Computed values

TiSnSe$_4$ (P2/m) | rVV10 | a 5.985 Å | cell parameter along the b axis 3.733 Å | c 6.743 Å | crystal density 5.319 g/cc | average nearest-neighbor distance ⟨d$_{NN}$⟩ 2.637 Å | cell angle beta (conventional cell) 90.33 degrees
PdNiGe (P6$_3$/mmc) | DFT (PBEsol) | a 4.187 Å | c 5.239 Å | crystal density 9.926 g/cc | average nearest-neighbor distance ⟨d$_{NN}$⟩ 2.485 Å; vs lab value: PdNiGe (PbFCl type, P4/nmm): density = 9.74 g/cm³ (X-ray density, X-ray diffraction)
SnGeSe$_4$ (P$\bar{3}$m1) | rev-vdW-DF2 | a 3.758 Å | c 11.99 Å | crystal density 5.745 g/cc | average nearest-neighbor distance ⟨d$_{NN}$⟩ 2.674 Å
TeSe$_5$ (C2), pressurized to 4.5 GPa | DFT (PBE) | a 6.907 Å | cell parameter along the b axis 3.966 Å | c 10.59 Å | crystal density 5.984 g/cc | average nearest-neighbor distance ⟨d$_{NN}$⟩ 2.498 Å | smallest first-neighbour distance of selenium 2.446 Å